formula, space group, system, functional, theoretical band gap [eV]
AlVO3, C2/m, spins 120° spiral, LDA, 0.00
MnBSbO, Pmc21, -, r2SCAN, 0.00